First-principles data

According to DFT (PBEsol), BaAg2ZnSb in Imm2, #44 has an enthalpy of formation of -0.34 eV/atom.
According to PET-MAD-S 1.6 (machine-learned potential), RuCu3Al3 in R3m, #160 has an enthalpy of formation of -0.03 eV/atom.
According to r2SCAN-L, PtNi4Zn in Cmmm, #65 (magnetic ordering: ferromagnetic) (remark: doubtful: it includes the strain energy of another functional's geometry) has an enthalpy of formation of -0.13 eV/atom.
At the r2SCAN+D3(BJ) level, SnH7N3O3 in P21/c, #14 shows an enthalpy of formation of -0.19 eV/atom.